Relaxed structures from a DFT study of these cases:
- RuO4 adsorbed on bare TiC(100)
- the reaction RuO4 → RuO2* + O* + O* on bare TiC(100)
- the reaction RuO4 → RuO3* + O* on bare TiC(100)

They can include metastable forms and reference structures, such as a clean host or a free molecule. Learned potentials proposed many of the starting structures, and made any amorphous part.

A slab (C52O4RuTi52), relaxed in r2SCAN+rVV10 with the first 52 atoms held:
109
Lattice="11.0156 0 0 0 11.0156 0 0 0 25" pbc="T T F"
C 0 0 6
Ti 2.118 0.424 6
C 4.237 0.847 6
Ti 6.355 1.271 6
C 8.474 1.695 6
Ti 10.592 2.118 6
C 1.695 2.542 6
Ti 3.813 2.966 6
C 5.932 3.389 6
Ti 8.05 3.813 6
C 10.168 4.237 6
Ti 1.271 4.66 6
C 3.389 5.084 6
Ti 5.508 5.508 6
C 7.626 5.932 6
Ti 9.745 6.355 6
C 0.847 6.779 6
Ti 2.966 7.203 6
C 5.084 7.626 6
Ti 7.203 8.05 6
C 9.321 8.474 6
Ti 0.424 8.897 6
C 2.542 9.321 6
Ti 4.66 9.745 6
C 6.779 10.168 6
Ti 8.897 10.592 6
Ti 0 0 8.16
C 2.118 0.424 8.16
Ti 4.237 0.847 8.16
C 6.355 1.271 8.16
Ti 8.474 1.695 8.16
C 10.592 2.118 8.16
Ti 1.695 2.542 8.16
C 3.813 2.966 8.16
Ti 5.932 3.389 8.16
C 8.05 3.813 8.16
Ti 10.168 4.237 8.16
C 1.271 4.66 8.16
Ti 3.389 5.084 8.16
C 5.508 5.508 8.16
Ti 7.626 5.932 8.16
C 9.745 6.355 8.16
Ti 0.847 6.779 8.16
C 2.966 7.203 8.16
Ti 5.084 7.626 8.16
C 7.203 8.05 8.16
Ti 9.321 8.474 8.16
C 0.424 8.897 8.16
Ti 2.542 9.321 8.16
C 4.66 9.745 8.16
Ti 6.779 10.168 8.16
C 8.897 10.592 8.16
C -0.001 0.004 10.315
Ti 2.095 0.441 10.343
C 4.238 0.851 10.314
Ti 6.362 1.272 10.3
C 8.477 1.696 10.315
Ti 10.592 2.119 10.322
C 1.691 2.541 10.315
Ti 3.806 2.964 10.3
C 5.93 3.386 10.314
Ti 8.073 3.796 10.343
C 10.169 4.233 10.315
Ti 1.254 4.637 10.343
C 3.392 5.083 10.311
Ti 5.504 5.507 10.287
C 7.628 5.934 10.311
Ti 9.746 6.348 10.3
C 0.844 6.781 10.314
Ti 2.965 7.206 10.287
C 5.084 7.626 10.304
Ti 7.203 8.046 10.287
C 9.324 8.472 10.314
Ti 0.422 8.904 10.3
C 2.541 9.318 10.311
Ti 4.664 9.745 10.287
C 6.776 10.17 10.311
Ti 8.915 10.615 10.343
Ti 4.253 0.826 12.396
C 10.592 2.118 12.437
Ti 5.915 3.411 12.395
Ti 3.399 5.113 12.391
Ti 7.597 5.941 12.391
Ti 0.869 6.796 12.395
Ti 5.084 7.626 12.389
Ti 9.3 8.457 12.396
Ti 2.571 9.311 12.391
Ti 6.769 10.139 12.391
C 2.189 0.37 12.48
C 6.321 1.258 12.497
C 3.848 2.979 12.497
C 7.979 3.867 12.48
C 1.325 4.731 12.48
C 5.503 5.523 12.48
C 9.731 6.39 12.497
C 2.981 7.207 12.48
C 7.187 8.046 12.48
C 0.437 8.863 12.497
C 4.665 9.73 12.48
C 8.843 10.521 12.48
Ti 8.34 1.667 12.63
Ti 1.828 2.57 12.63
Ti 10.141 4.37 12.631
Ti 0.028 10.883 12.63
Ru 10.592 2.118 14.245
O 10.954 0.263 14.44
O 8.737 1.756 14.44
O 1.432 2.481 14.44
O 10.23 3.974 14.44

A slab (C52O4RuTi52), relaxed in r2SCAN+rVV10 with the first 52 atoms held:
109
Lattice="11.0156 0 0 0 11.0156 0 0 0 25" pbc="T T F"
C 0 0 6
Ti 2.118 0.424 6
C 4.237 0.847 6
Ti 6.355 1.271 6
C 8.474 1.695 6
Ti 10.592 2.118 6
C 1.695 2.542 6
Ti 3.813 2.966 6
C 5.932 3.389 6
Ti 8.05 3.813 6
C 10.168 4.237 6
Ti 1.271 4.66 6
C 3.389 5.084 6
Ti 5.508 5.508 6
C 7.626 5.932 6
Ti 9.745 6.355 6
C 0.847 6.779 6
Ti 2.966 7.203 6
C 5.084 7.626 6
Ti 7.203 8.05 6
C 9.321 8.474 6
Ti 0.424 8.897 6
C 2.542 9.321 6
Ti 4.66 9.745 6
C 6.779 10.168 6
Ti 8.897 10.592 6
Ti 0 0 8.16
C 2.118 0.424 8.16
Ti 4.237 0.847 8.16
C 6.355 1.271 8.16
Ti 8.474 1.695 8.16
C 10.592 2.118 8.16
Ti 1.695 2.542 8.16
C 3.813 2.966 8.16
Ti 5.932 3.389 8.16
C 8.05 3.813 8.16
Ti 10.168 4.237 8.16
C 1.271 4.66 8.16
Ti 3.389 5.084 8.16
C 5.508 5.508 8.16
Ti 7.626 5.932 8.16
C 9.745 6.355 8.16
Ti 0.847 6.779 8.16
C 2.966 7.203 8.16
Ti 5.084 7.626 8.16
C 7.203 8.05 8.16
Ti 9.321 8.474 8.16
C 0.424 8.897 8.16
Ti 2.542 9.321 8.16
C 4.66 9.745 8.16
Ti 6.779 10.168 8.16
C 8.897 10.592 8.16
C 0.007 0 10.312
Ti 2.114 0.422 10.286
C 4.239 0.844 10.331
Ti 6.364 1.251 10.293
C 8.478 1.704 10.309
Ti 10.595 2.124 10.28
C 1.69 2.54 10.305
Ti 3.809 2.97 10.279
C 5.932 3.397 10.315
Ti 8.052 3.81 10.285
C 10.169 4.233 10.305
Ti 1.257 4.653 10.267
C 3.388 5.073 10.313
Ti 5.523 5.527 10.318
C 7.628 5.938 10.342
Ti 9.738 6.368 10.308
C 0.841 6.779 10.311
Ti 2.958 7.205 10.298
C 5.083 7.626 10.345
C 9.33 8.478 10.318
Ti 0.414 8.897 10.295
C 2.538 9.324 10.314
C 6.777 10.177 10.33
Ti 8.9 10.582 10.319
Ti 7.214 8.067 10.368
Ti 4.663 9.726 10.35
Ti 0.013 0.028 12.389
Ti 4.205 0.917 12.386
Ti 8.509 1.722 12.386
Ti 1.678 2.537 12.383
Ti 5.941 3.321 12.369
Ti 10.176 4.236 12.381
Ti 3.301 5.047 12.362
Ti 0.85 6.75 12.382
C 2.921 7.113 12.437
Ti 2.497 9.327 12.416
C 2.116 0.436 12.491
C 6.361 1.323 12.493
C 10.605 2.13 12.482
C 3.802 2.956 12.477
C 8.055 3.825 12.491
C 1.263 4.64 12.488
Ti 7.664 5.872 12.452
C 9.768 6.304 12.464
Ti 4.988 7.586 12.488
C 7.243 8.086 12.544
Ti 9.44 8.482 12.544
C 0.466 8.905 12.49
C 4.647 9.781 12.527
C 8.96 10.691 12.458
C 5.467 5.441 12.566
Ti 6.847 10.291 12.551
O 4.174 9.129 13.625
O 5.896 6.082 13.678
Ru 7.57 8.598 14.356
O 6.627 10.108 14.53
O 9.309 8.322 14.573

A slab (C52O4RuTi52), relaxed in r2SCAN+rVV10 with the first 52 atoms held:
109
Lattice="11.0156 0 0 0 11.0156 0 0 0 25" pbc="T T F"
C 0 0 6
Ti 2.118 0.424 6
C 4.237 0.847 6
Ti 6.355 1.271 6
C 8.474 1.695 6
Ti 10.592 2.118 6
C 1.695 2.542 6
Ti 3.813 2.966 6
C 5.932 3.389 6
Ti 8.05 3.813 6
C 10.168 4.237 6
Ti 1.271 4.66 6
C 3.389 5.084 6
Ti 5.508 5.508 6
C 7.626 5.932 6
Ti 9.745 6.355 6
C 0.847 6.779 6
Ti 2.966 7.203 6
C 5.084 7.626 6
Ti 7.203 8.05 6
C 9.321 8.474 6
Ti 0.424 8.897 6
C 2.542 9.321 6
Ti 4.66 9.745 6
C 6.779 10.168 6
Ti 8.897 10.592 6
Ti 0 0 8.16
C 2.118 0.424 8.16
Ti 4.237 0.847 8.16
C 6.355 1.271 8.16
Ti 8.474 1.695 8.16
C 10.592 2.118 8.16
Ti 1.695 2.542 8.16
C 3.813 2.966 8.16
Ti 5.932 3.389 8.16
C 8.05 3.813 8.16
Ti 10.168 4.237 8.16
C 1.271 4.66 8.16
Ti 3.389 5.084 8.16
C 5.508 5.508 8.16
Ti 7.626 5.932 8.16
C 9.745 6.355 8.16
Ti 0.847 6.779 8.16
C 2.966 7.203 8.16
Ti 5.084 7.626 8.16
C 7.203 8.05 8.16
Ti 9.321 8.474 8.16
C 0.424 8.897 8.16
Ti 2.542 9.321 8.16
C 4.66 9.745 8.16
Ti 6.779 10.168 8.16
C 8.897 10.592 8.16
Ti 2.109 0.42 10.291
C 4.236 0.848 10.334
Ti 6.366 1.26 10.295
C 8.479 1.701 10.317
Ti 10.593 2.12 10.283
C 1.692 2.538 10.305
Ti 3.816 2.975 10.286
C 5.938 3.408 10.331
Ti 8.052 3.825 10.298
C 10.174 4.224 10.299
Ti 1.268 4.649 10.264
C 3.397 5.077 10.32
Ti 5.532 5.532 10.32
C 7.632 5.931 10.338
Ti 9.738 6.362 10.301
C 0.847 6.779 10.302
Ti 2.962 7.207 10.301
C 5.071 7.624 10.321
Ti 7.201 8.056 10.335
C 9.323 8.466 10.334
Ti 0.406 8.894 10.299
C 2.526 9.324 10.317
Ti 4.653 9.736 10.35
C 6.772 10.194 10.322
Ti 8.895 10.584 10.32
C -0.001 11.005 10.319
C 7.12 8.139 12.345
Ti 11.009 0.005 12.4
Ti 4.203 0.924 12.388
Ti 8.512 1.729 12.396
Ti 1.684 2.53 12.384
Ti 5.95 3.339 12.389
Ti 10.203 4.218 12.374
Ti 3.318 5.058 12.373
C 9.848 6.254 12.395
Ti 0.855 6.747 12.37
C 2.916 7.119 12.442
Ti 2.474 9.322 12.423
C 2.102 0.433 12.49
C 6.352 1.332 12.507
C 10.606 2.11 12.481
C 3.809 2.963 12.48
C 8.076 3.821 12.505
C 1.282 4.629 12.489
Ti 4.995 7.62 12.476
Ti 9.344 8.416 12.542
C 0.41 8.883 12.515
C 4.616 9.796 12.526
Ti 6.849 10.314 12.544
C 8.943 10.645 12.472
C 5.507 5.482 12.619
Ti 7.725 5.9 12.551
O 4.134 9.166 13.636
O 5.965 6.109 13.758
O 8.592 7.183 14.099
Ru 7.07 8.312 14.203
O 6.824 10.06 14.529

A slab (C52O4RuTi52), relaxed in r2SCAN+rVV10 with the first 52 atoms held:
109
Lattice="11.0156 0 0 0 11.0156 0 0 0 25" pbc="T T F"
C 0 0 6
Ti 2.118 0.424 6
C 4.237 0.847 6
Ti 6.355 1.271 6
C 8.474 1.695 6
Ti 10.592 2.118 6
C 1.695 2.542 6
Ti 3.813 2.966 6
C 5.932 3.389 6
Ti 8.05 3.813 6
C 10.168 4.237 6
Ti 1.271 4.66 6
C 3.389 5.084 6
Ti 5.508 5.508 6
C 7.626 5.932 6
Ti 9.745 6.355 6
C 0.847 6.779 6
Ti 2.966 7.203 6
C 5.084 7.626 6
Ti 7.203 8.05 6
C 9.321 8.474 6
Ti 0.424 8.897 6
C 2.542 9.321 6
Ti 4.66 9.745 6
C 6.779 10.168 6
Ti 8.897 10.592 6
Ti 0 0 8.16
C 2.118 0.424 8.16
Ti 4.237 0.847 8.16
C 6.355 1.271 8.16
Ti 8.474 1.695 8.16
C 10.592 2.118 8.16
Ti 1.695 2.542 8.16
C 3.813 2.966 8.16
Ti 5.932 3.389 8.16
C 8.05 3.813 8.16
Ti 10.168 4.237 8.16
C 1.271 4.66 8.16
Ti 3.389 5.084 8.16
C 5.508 5.508 8.16
Ti 7.626 5.932 8.16
C 9.745 6.355 8.16
Ti 0.847 6.779 8.16
C 2.966 7.203 8.16
Ti 5.084 7.626 8.16
C 7.203 8.05 8.16
Ti 9.321 8.474 8.16
C 0.424 8.897 8.16
Ti 2.542 9.321 8.16
C 4.66 9.745 8.16
Ti 6.779 10.168 8.16
C 8.897 10.592 8.16
Ti 2.121 0.424 10.307
C 4.24 0.848 10.319
Ti 6.354 1.269 10.318
C 8.481 1.698 10.318
Ti 10.592 2.125 10.278
C 1.687 2.55 10.307
C 5.929 3.395 10.347
Ti 8.046 3.818 10.303
C 10.175 4.24 10.308
Ti 1.269 4.659 10.291
C 3.393 5.081 10.338
Ti 5.516 5.493 10.299
C 7.632 5.934 10.315
Ti 9.747 6.359 10.284
C 0.849 6.78 10.311
Ti 2.964 7.21 10.289
C 5.09 7.63 10.338
Ti 7.206 8.059 10.302
C 9.324 8.472 10.311
Ti 0.427 8.893 10.279
C 2.54 9.308 10.306
Ti 4.655 9.757 10.346
C 6.773 10.164 10.345
Ti 8.898 10.588 10.299
C 11.003 11.011 10.291
Ti 3.811 2.95 10.351
C 1.991 0.394 12.374
C 6.361 1.272 12.386
Ti 8.539 1.711 12.398
Ti 1.644 2.537 12.418
Ti 10.174 4.254 12.388
Ti 3.363 5.151 12.396
Ti 7.664 5.954 12.396
Ti 0.843 6.776 12.388
Ti 5.107 7.56 12.393
Ti 9.357 8.461 12.394
Ti 2.487 9.311 12.422
Ti 11.01 11.008 12.362
Ti 4.182 0.838 12.462
C 10.582 2.123 12.483
C 8.094 3.854 12.48
C 1.261 4.671 12.491
C 5.523 5.531 12.516
C 9.757 6.355 12.486
C 2.958 7.193 12.492
C 7.23 8.03 12.511
C 0.42 8.877 12.489
C 8.931 10.562 12.471
C 3.797 2.982 12.552
Ti 6.013 3.493 12.57
C 4.655 9.722 12.564
Ti 6.894 10.098 12.566
O 3.293 2.35 13.651
O 3.94 10.128 13.65
Ru 6.404 1.281 14.242
O 5.993 2.996 14.554
O 6.679 10.563 14.567

A slab (C52O4RuTi52), relaxed in r2SCAN+rVV10 with the first 52 atoms held:
109
Lattice="11.0156 0 0 0 11.0156 0 0 0 25" pbc="T T F"
C 0 0 6
Ti 2.118 0.424 6
C 4.237 0.847 6
Ti 6.355 1.271 6
C 8.474 1.695 6
Ti 10.592 2.118 6
C 1.695 2.542 6
Ti 3.813 2.966 6
C 5.932 3.389 6
Ti 8.05 3.813 6
C 10.168 4.237 6
Ti 1.271 4.66 6
C 3.389 5.084 6
Ti 5.508 5.508 6
C 7.626 5.932 6
Ti 9.745 6.355 6
C 0.847 6.779 6
Ti 2.966 7.203 6
C 5.084 7.626 6
Ti 7.203 8.05 6
C 9.321 8.474 6
Ti 0.424 8.897 6
C 2.542 9.321 6
Ti 4.66 9.745 6
C 6.779 10.168 6
Ti 8.897 10.592 6
Ti 0 0 8.16
C 2.118 0.424 8.16
Ti 4.237 0.847 8.16
C 6.355 1.271 8.16
Ti 8.474 1.695 8.16
C 10.592 2.118 8.16
Ti 1.695 2.542 8.16
C 3.813 2.966 8.16
Ti 5.932 3.389 8.16
C 8.05 3.813 8.16
Ti 10.168 4.237 8.16
C 1.271 4.66 8.16
Ti 3.389 5.084 8.16
C 5.508 5.508 8.16
Ti 7.626 5.932 8.16
C 9.745 6.355 8.16
Ti 0.847 6.779 8.16
C 2.966 7.203 8.16
Ti 5.084 7.626 8.16
C 7.203 8.05 8.16
Ti 9.321 8.474 8.16
C 0.424 8.897 8.16
Ti 2.542 9.321 8.16
C 4.66 9.745 8.16
Ti 6.779 10.168 8.16
C 8.897 10.592 8.16
C 11.012 -0.001 10.315
Ti 2.111 0.422 10.3
C 4.235 0.844 10.314
Ti 6.378 1.254 10.343
C 8.475 1.691 10.315
Ti 10.575 2.095 10.343
C 1.697 2.541 10.311
Ti 3.809 2.965 10.287
C 5.933 3.392 10.311
Ti 8.051 3.806 10.3
C 10.165 4.238 10.314
Ti 1.271 4.664 10.287
C 3.389 5.084 10.304
Ti 5.508 5.504 10.287
C 7.629 5.93 10.314
Ti 9.743 6.362 10.3
C 0.846 6.776 10.311
Ti 2.97 7.203 10.287
C 5.081 7.628 10.311
Ti 7.22 8.073 10.343
C 9.32 8.477 10.315
Ti 0.4 8.915 10.343
C 2.544 9.324 10.314
Ti 4.668 9.746 10.301
C 6.782 10.169 10.314
Ti 8.897 10.592 10.322
Ti 4.22 0.869 12.395
Ti 1.705 2.571 12.391
Ti 5.903 3.399 12.391
Ti 10.19 4.254 12.395
Ti 3.389 5.084 12.389
Ti 7.605 5.915 12.395
Ti 0.876 6.769 12.391
Ti 5.074 7.597 12.391
Ti 2.559 9.3 12.395
C 8.897 10.592 12.437
C 2.153 0.437 12.497
C 6.285 1.325 12.48
C 10.646 2.189 12.48
C 3.809 2.981 12.48
C 8.037 3.847 12.497
C 1.286 4.665 12.48
C 5.493 5.503 12.48
C 9.758 6.321 12.497
C 2.97 7.188 12.48
C 7.148 7.98 12.479
C 0.494 8.843 12.479
C 4.626 9.731 12.497
Ti 0.133 0.028 12.63
Ti 8.446 1.828 12.63
Ti 9.348 8.341 12.63
Ti 6.645 10.141 12.63
Ru 8.897 10.592 14.245
O 8.536 1.432 14.44
O 9.259 8.736 14.44
O 7.041 10.23 14.44
O 10.753 10.955 14.44

A slab (C52O4RuTi52), relaxed in r2SCAN+rVV10 with the first 52 atoms held:
109
Lattice="11.0156 0 0 0 11.0156 0 0 0 25" pbc="T T F"
C 0 0 6
Ti 2.118 0.424 6
C 4.237 0.847 6
Ti 6.355 1.271 6
C 8.474 1.695 6
Ti 10.592 2.118 6
C 1.695 2.542 6
Ti 3.813 2.966 6
C 5.932 3.389 6
Ti 8.05 3.813 6
C 10.168 4.237 6
Ti 1.271 4.66 6
C 3.389 5.084 6
Ti 5.508 5.508 6
C 7.626 5.932 6
Ti 9.745 6.355 6
C 0.847 6.779 6
Ti 2.966 7.203 6
C 5.084 7.626 6
Ti 7.203 8.05 6
C 9.321 8.474 6
Ti 0.424 8.897 6
C 2.542 9.321 6
Ti 4.66 9.745 6
C 6.779 10.168 6
Ti 8.897 10.592 6
Ti 0 0 8.16
C 2.118 0.424 8.16
Ti 4.237 0.847 8.16
C 6.355 1.271 8.16
Ti 8.474 1.695 8.16
C 10.592 2.118 8.16
Ti 1.695 2.542 8.16
C 3.813 2.966 8.16
Ti 5.932 3.389 8.16
C 8.05 3.813 8.16
Ti 10.168 4.237 8.16
C 1.271 4.66 8.16
Ti 3.389 5.084 8.16
C 5.508 5.508 8.16
Ti 7.626 5.932 8.16
C 9.745 6.355 8.16
Ti 0.847 6.779 8.16
C 2.966 7.203 8.16
Ti 5.084 7.626 8.16
C 7.203 8.05 8.16
Ti 9.321 8.474 8.16
C 0.424 8.897 8.16
Ti 2.542 9.321 8.16
C 4.66 9.745 8.16
Ti 6.779 10.168 8.16
C 8.897 10.592 8.16
Ti 2.118 0.421 10.305
C 4.241 0.848 10.31
Ti 6.343 1.271 10.287
C 8.476 1.7 10.337
Ti 10.606 2.127 10.345
C 1.692 2.547 10.333
Ti 3.814 2.969 10.294
C 5.924 3.391 10.311
Ti 8.062 3.822 10.315
C 10.168 4.23 10.322
Ti 1.254 4.657 10.319
C 3.39 5.086 10.312
Ti 5.504 5.51 10.292
C 7.627 5.932 10.319
Ti 9.745 6.344 10.312
C 0.843 6.778 10.323
Ti 2.967 7.202 10.292
C 5.083 7.626 10.313
Ti 7.202 8.051 10.294
C 9.319 8.476 10.316
Ti 0.423 8.893 10.292
C 2.545 9.317 10.31
Ti 4.663 9.74 10.289
C 6.778 10.166 10.314
Ti 8.897 10.589 10.299
C -0.001 11.012 10.328
Ti 4.238 0.837 12.389
Ti 8.39 1.685 12.387
Ti 1.747 2.548 12.433
Ti 5.918 3.401 12.393
Ti 3.385 5.091 12.394
Ti 7.604 5.944 12.398
Ti 0.859 6.788 12.399
Ti 5.082 7.627 12.395
Ti 9.313 8.471 12.399
Ti 2.556 9.318 12.387
Ti 6.772 10.16 12.395
Ti 0.006 10.96 12.421
C 2.177 0.391 12.455
C 6.348 1.268 12.49
C 10.557 2.138 12.531
C 3.813 2.967 12.481
C 7.998 3.827 12.483
C 1.306 4.684 12.483
C 5.5 5.516 12.493
C 9.727 6.392 12.497
C 2.968 7.207 12.492
C 7.195 8.054 12.491
C 0.424 8.906 12.493
C 4.668 9.74 12.493
C 8.892 10.591 12.503
Ti 10.136 4.301 12.613
O 0.151 1.676 13.735
O 10.27 3.936 14.484
Ru 0.181 2.664 15.436
O 1.815 3.105 15.587
O 10.242 2.035 16.669

A slab (C52O4RuTi52), relaxed in r2SCAN+rVV10 with the first 52 atoms held:
109
Lattice="11.0156 0 0 0 11.0156 0 0 0 25" pbc="T T F"
C 0 0 6
Ti 2.118 0.424 6
C 4.237 0.847 6
Ti 6.355 1.271 6
C 8.474 1.695 6
Ti 10.592 2.118 6
C 1.695 2.542 6
Ti 3.813 2.966 6
C 5.932 3.389 6
Ti 8.05 3.813 6
C 10.168 4.237 6
Ti 1.271 4.66 6
C 3.389 5.084 6
Ti 5.508 5.508 6
C 7.626 5.932 6
Ti 9.745 6.355 6
C 0.847 6.779 6
Ti 2.966 7.203 6
C 5.084 7.626 6
Ti 7.203 8.05 6
C 9.321 8.474 6
Ti 0.424 8.897 6
C 2.542 9.321 6
Ti 4.66 9.745 6
C 6.779 10.168 6
Ti 8.897 10.592 6
Ti 0 0 8.16
C 2.118 0.424 8.16
Ti 4.237 0.847 8.16
C 6.355 1.271 8.16
Ti 8.474 1.695 8.16
C 10.592 2.118 8.16
Ti 1.695 2.542 8.16
C 3.813 2.966 8.16
Ti 5.932 3.389 8.16
C 8.05 3.813 8.16
Ti 10.168 4.237 8.16
C 1.271 4.66 8.16
Ti 3.389 5.084 8.16
C 5.508 5.508 8.16
Ti 7.626 5.932 8.16
C 9.745 6.355 8.16
Ti 0.847 6.779 8.16
C 2.966 7.203 8.16
Ti 5.084 7.626 8.16
C 7.203 8.05 8.16
Ti 9.321 8.474 8.16
C 0.424 8.897 8.16
Ti 2.542 9.321 8.16
C 4.66 9.745 8.16
Ti 6.779 10.168 8.16
C 8.897 10.592 8.16
Ti 2.114 0.421 10.297
C 4.24 0.845 10.32
Ti 6.358 1.255 10.311
C 8.47 1.696 10.317
Ti 10.591 2.12 10.294
C 1.694 2.543 10.314
Ti 3.814 2.965 10.295
C 5.931 3.389 10.315
Ti 8.051 3.812 10.297
C 10.169 4.235 10.314
Ti 1.271 4.66 10.295
C 3.39 5.083 10.315
Ti 5.509 5.506 10.295
C 7.63 5.93 10.318
Ti 9.741 6.37 10.311
C 0.844 6.781 10.321
Ti 2.969 7.205 10.296
C 5.082 7.628 10.318
Ti 7.218 8.072 10.327
C 9.315 8.474 10.312
Ti 0.409 8.895 10.312
C 2.541 9.321 10.314
Ti 4.674 9.746 10.312
C 6.782 10.163 10.312
Ti 8.883 10.572 10.331
C 0.003 11.014 10.317
Ti 11.012 0.009 12.4
Ti 4.224 0.853 12.4
Ti 8.483 1.695 12.399
Ti 1.693 2.543 12.397
Ti 5.932 3.383 12.398
Ti 10.17 4.239 12.397
Ti 3.39 5.081 12.397
Ti 7.619 5.922 12.396
Ti 0.858 6.772 12.4
Ti 5.08 7.615 12.397
Ti 2.539 9.322 12.398
C 2.121 0.431 12.492
C 6.346 1.293 12.493
C 10.599 2.125 12.488
C 3.81 2.967 12.494
C 8.05 3.813 12.493
C 1.273 4.659 12.494
C 5.5 5.5 12.492
C 9.754 6.335 12.489
C 2.962 7.195 12.494
C 7.169 8 12.478
C 0.446 8.898 12.494
C 4.638 9.746 12.49
C 8.927 10.636 12.456
Ti 9.336 8.457 12.578
Ti 6.756 10.177 12.579
O 9.118 8.554 14.529
O 6.935 10.017 14.53
Ru 8.335 9.746 15.618
O 9.278 0.136 15.697
O 7.817 8.973 17.021

A slab (C52O4RuTi52, net moment 1.2 μB), relaxed in r2SCAN+rVV10 with the first 52 atoms held:
109
Lattice="11.0156 0 0 0 11.0156 0 0 0 25" pbc="T T F"
C 0 0 6
Ti 2.118 0.424 6
C 4.237 0.847 6
Ti 6.355 1.271 6
C 8.473 1.695 6
Ti 10.592 2.118 6
C 1.695 2.542 6
Ti 3.813 2.966 6
C 5.931 3.389 6
Ti 8.05 3.813 6
C 10.168 4.237 6
Ti 1.271 4.66 6
C 3.389 5.084 6
Ti 5.508 5.508 6
C 7.626 5.931 6
Ti 9.745 6.355 6
C 0.847 6.779 6
Ti 2.966 7.203 6
C 5.084 7.626 6
Ti 7.203 8.05 6
C 9.321 8.473 6
Ti 0.424 8.897 6
C 2.542 9.321 6
Ti 4.66 9.745 6
C 6.779 10.168 6
Ti 8.897 10.592 6
Ti 0 0 8.16
C 2.118 0.424 8.16
Ti 4.237 0.847 8.16
C 6.355 1.271 8.16
Ti 8.473 1.695 8.16
C 10.592 2.118 8.16
Ti 1.695 2.542 8.16
C 3.813 2.966 8.16
Ti 5.931 3.389 8.16
C 8.05 3.813 8.16
Ti 10.168 4.237 8.16
C 1.271 4.66 8.16
Ti 3.389 5.084 8.16
C 5.508 5.508 8.16
Ti 7.626 5.931 8.16
C 9.745 6.355 8.16
Ti 0.847 6.779 8.16
C 2.966 7.203 8.16
Ti 5.084 7.626 8.16
C 7.203 8.05 8.16
Ti 9.321 8.473 8.16
C 0.424 8.897 8.16
Ti 2.542 9.321 8.16
C 4.66 9.745 8.16
Ti 6.779 10.168 8.16
C 8.897 10.592 8.16
Ti 2.113 0.424 10.287
C 4.241 0.853 10.333
Ti 6.36 1.269 10.298
C 8.478 1.697 10.305
Ti 10.598 2.118 10.273
C 1.692 2.541 10.305
Ti 3.813 2.975 10.28
C 5.931 3.394 10.314
Ti 8.052 3.809 10.292
C 10.177 4.233 10.293
Ti 1.257 4.653 10.269
C 3.392 5.076 10.312
Ti 5.528 5.501 10.324
C 7.627 5.943 10.34
Ti 9.739 6.369 10.306
C 0.84 6.78 10.309
Ti 2.953 7.203 10.295
Ti 7.214 8.067 10.339
C 9.316 8.47 10.332
Ti 0.416 8.898 10.296
C 2.531 9.327 10.312
Ti 4.662 9.736 10.35
C 6.777 10.172 10.342
Ti 8.893 10.577 10.326
C 0.004 11.013 10.312
C 5.087 7.627 10.354
Ti 0.009 0.025 12.39
Ti 4.205 0.939 12.388
Ti 8.518 1.721 12.375
Ti 1.682 2.54 12.381
Ti 5.941 3.37 12.422
C 8.131 3.784 12.434
Ti 10.185 4.225 12.369
Ti 3.301 5.058 12.366
Ti 7.679 5.855 12.448
Ti 0.845 6.752 12.382
C 2.917 7.128 12.432
Ti 4.965 7.645 12.445
Ti 2.492 9.333 12.416
C 2.117 0.44 12.486
C 6.364 1.33 12.494
C 10.616 2.122 12.485
C 3.809 2.972 12.492
C 1.274 4.646 12.481
C 9.769 6.305 12.466
C 0.449 8.9 12.501
C 4.639 9.81 12.525
C 8.956 10.666 12.468
C 5.462 5.537 12.57
C 7.166 8 12.586
Ti 9.434 8.477 12.567
Ti 6.837 10.322 12.567
O 6.135 5.052 13.645
O 4.179 9.153 13.622
Ru 7.483 8.508 14.368
O 6.614 10.062 14.54
O 9.225 8.234 14.589
